* B6PN5 (P31m): GFN1-xTB (tight binding) reciprocal of the direction-averaged inverse hole effective mass 0.884 m_e, polycrystalline shear modulus in the Voigt-Reuss-Hill approximation 279.9 GPa, Young's modulus E in the Hill approximation 650.4 GPa, highest Γ-point phonon frequency of the simulation cell 1069 cm^-1, E_mix (ref. BN and BP, both P63mc) 270.4 meV atom⁻¹, Poisson's ratio from the Hill-averaged bulk and shear moduli 0.162
* GeSiC (C2/m, no. 12): PBEsol (remark: doubtful: it includes the strain energy of another functional's geometry) ΔE_f 0.37 eV per atom